Simulation summary

1. barium ditelluride (BaTe$_{2}$) (space group P6$_{3}$/mmc), (0001) facet: r2SCAN+rVV10 ionization potential 5.11 eV
2. calcium manganite (CaMnO$_{3}$) (space group Cmcm), (130) facet: r2SCAN+U ionization potential 4.40 eV
3. Cu$_{3}$CoAl$_{2}$O$_{6}$ (copper cobalt aluminum oxide) (space group C2/m), (13$\bar{1}$) facet, spin polarisation off: r²SCAN ionization potential 4.87 eV
4. δ-manganese orthogermanate(111) surface: r2SCAN+U ionization potential 4.76 eV
5. HgTi$_{2}$O$_{5}$ (mercury titanium oxide) (space group P$\bar{1}$), (1$\bar{1}$1) facet: r²SCAN ionization potential 7.62 eV
6. Ca$_{3}$Al$_{2}$N$_{4}$ (calcium aluminum nitride) (space group C2/c), (100) facet: r²SCAN ionization potential 2.11 eV
7. Sb$_{2}$TeS$_{2}$(100) surface (space group Pnma): r2SCAN+D4 ionization potential 5.44 eV
8. LiAl$_{2}$PS$_{2}$(010) surface (space group Cmc2$_{1}$): r²SCAN ionization potential 5.44 eV